Computed values

GeSi5N8 [I-4], Al substituting for Si (site 2 of 2), 20% Al
functional: DFT-LDA
cell spin magnetic moment: 1 Bohr magnetons
largest local magnetic moment (spin contribution): 0.149 Bohr magnetons

C-type Sc2O3, neutral Sc self-interstitial (Sc_i), 40-atom simulation cell
functional: GGA-PBE
remark: doubtful
cell spin magnetic moment: 1 Bohr magnetons

HInO2 [Pmn2_1, #31], neutral H vacancy (V_H), 32-atom simulation cell
functional: GGA-PBEsol
cell spin magnetic moment: 1 Bohr magnetons
largest local magnetic moment (spin contribution): 0.435 Bohr magnetons

Sc2BiFeO6 [R3, #146], neutral Bi self-interstitial (Bi_i), 40-atom simulation cell
functional: GGA-PBE
cell spin magnetic moment: 17 Bohr magnetons
largest local magnetic moment (spin contribution): 3.807 Bohr magnetons

rutile MnF2, neutral F vacancy (V_F), 24-atom simulation cell
functional: r2SCAN+rVV10
cell spin magnetic moment: 1 Bohr magnetons
largest local magnetic moment (spin contribution): 4.267 Bohr magnetons

HfZr3O8 [P-4m2, #115], Ta replacing Hf (Ta_Hf), on 1 of 4 sublattice sites
functional: GGA-PBEsol
remark: doubtful: the moment doesn't fit the electron count, so bands are partly filled on this k-mesh
cell spin magnetic moment: 0.779 Bohr magnetons
largest local magnetic moment (spin contribution): 0.528 Bohr magnetons

Zn6S4SeTe [P3m1, #156], neutral Zn vacancy (V_Zn) (site 4 of 6), 36-atom simulation cell
functional: GGA-PBEsol
remark: doubtful
cell spin magnetic moment: 0.105 Bohr magnetons
largest local magnetic moment (spin contribution): 0.015 Bohr magnetons

Cd2SnO4 [Pbam, #55], Cu replacing Cd (Cu_Cd), on 1 of 8 sublattice sites
functional: GGA-PBEsol
cell spin magnetic moment: 0.939 Bohr magnetons
largest local magnetic moment (spin contribution): 0.518 Bohr magnetons